First-principles data

Within PBEsol, BaAlGaB2O7 [No. 146] (+1.2% uniaxial deformation along [11-20]) is found to have a computed smallest direct gap of 4.418 eV.